Crystal & Space group & Method & Remark & Formation energy per atom [eV atom⁻¹] \\
\hline
Zr2AuGa & Cmmm & DFT-r2SCAN & - & -0.57 \\
W6Ge2P & P-62m & DFT-PBEsol & - & 0.07 \\
YIn2ScN4 & No. 6 & DFT-HSE06 & - & -0.81 \\
LaAuAl6 & No. 123 & DFT-HSE06 & doubtful: it includes the strain energy of another functional's geometry & -0.44 \\